Compound  Symmetry  Method  Remark  Result
monoclinic RhCuSr3O6  C2/c  HSE06  -  calculated band gap 1.52 eV
AgPd2F6  P42/mnm  r2SCAN  -  number of 4d electrons per silver atom in filled states 9.8; Ag 4d-band center vs. VBM (occupied states) -1.33 eV; number of 4d electrons per palladium atom in filled states 8.2; Pd 4d-band center vs. VBM (occupied states) -2.59 eV; number of 2p electrons per fluorine atom in filled states 5.6; F 2p-band center vs. VBM (occupied states) -4.62 eV
triclinic RbTl2C2O6  P-1  r2SCAN+rVV10  -  atomic volume 16.1 Å³ per atom
tetragonal Au2Cu2Ti3  I4/mmm  r2SCAN  -  d(log moment)/d(log volume) 1.13; bulk modulus (K) 156 GPa
orthorhombic La3GeP  Pmmn  r2SCAN+rVV10  -  density of states at the Fermi level 0.60 per eV per atom
orthorhombic CuCoY2Ge4  Amm2  r2SCAN  -  atomic volume 17.9 Å³ per atom
tetragonal Ga2Ir3Fe  P4/mmm  r2SCAN  metallic, and in good metals electrons carry most of the heat  Pugh's ratio B/G 2.75; compressional wave velocity 4.90 km/s; shear-wave speed cs 2.43 km/s; mean acoustic wave velocity 2.72 km/s; θD 339 K; minimum lattice thermal conductivity 0.95 W m-1 K-1
rhombohedral Cr3Zn2MgO8  R-3m  r2SCAN+U  -  CIE 1976 lightness 43; a* value -1; b* -5; chroma C* 5